Calculated properties

Calculations on a two-dimensional (2D) nanosheet of Bi$_{2}$Sb$_{2}$SeTe$_{5}$ (Pm, #6) (thickness of 2 layers) with HSE06 yield a calculated direct band gap of 0.746 eV. Calculations on a two-dimensional (2D) nanosheet of bulk Janus 3R-MoSSe (thickness of 3 layers) with PBE+D3(BJ) (remark: doubtful) yield an electron affinity χ of 3.6 eV. With PBEsol, we obtain for a ZnMn$_{2}$S$_{3}$(001) slab (Immm, #71) (10.7 Å thick film) (remark: not the ground state) a mean nearest-neighbour distance of 2.388 Å, a film thickness measured between the outermost atomic centers of 9.113 Å and a closest atom–atom distance of 2.341 Å. With r²SCAN+SOC, we obtain for the (11-20) surface of Al2CTe (R3m) (5.4 Å film) (remark: doubtful: it includes the strain energy of another functional's geometry) a specific surface energy of 0.7 J/m^2. Calculations on Ge substituting for P in FePI (Pmn21) (1 in 8) with optB86b-vdW (remark: doubtful: the moment doesn't fit the electron count, so bands are partly filled on this k-mesh) yield a net spin magnetization integrated over the cell of 0.851 Bohr magnetons and a maximum local spin moment of 0.290 Bohr magnetons. With SevenNet-0 (machine-learned potential), we obtain for the (001) surface of TiAl2 (Cmcm) (7.5 Å film) a specific surface energy of 1.4 J/m^2. Calculations on a two-dimensional (2D) nanosheet of arsenic selenide (C2/m, #12) (1 monolayer) with HSE03 yield a calculated direct band gap of 1.252 eV. Measurements on bulk As2Se3 (phase not stated) find a smallest direct gap of 2.2 eV (single crystal, optical absorption and photoconduction). Calculations on a neutral V$_{\mathrm{S}}$ center (next to 1 Sn and 2 Zr) in SnZrS$_{2}$Se$_{2}$ (Pm, #6) (supercell size: 24 atoms) with LDA (remark: doubtful) yield an average DOS within approximately ±0.4 eV of the Fermi level of 0.177 states/eV per atom. Calculations on a neutral V$_{\mathrm{P}}$ center (site 2 of 4) in Hf$_{3}$Si$_{3}$P$_{8}$ (Imm2, #44) (supercell size: 28 atoms) with PBEsol yield an average DOS within approximately ±0.4 eV of the Fermi level of 0.349 states/eV per atom. With MACE-MPA-0 (machine-learned potential), we obtain for a Cd$_{2}$BaSb$_{2}$(11-20) slab (P-3m1, #164) (7.3 Å thick film) a specific surface energy of 0.4 J/m^2. Calculations on a WC-type niobium mononitride(11-20) slab (8.9 Å thick film) with PBE yield a mean nearest-neighbour distance of 2.159 Å, a film thickness measured between the outermost atomic centers of 7.213 Å and a closest atom–atom distance of 2.058 Å. With MS2, we obtain for Al$_{2}$Ga$_{4}$AsP$_{5}$ (P1, #1) (remark: doubtful: it includes the strain energy of another functional's geometry) an E$_{form}$ of -0.5 eV per atom.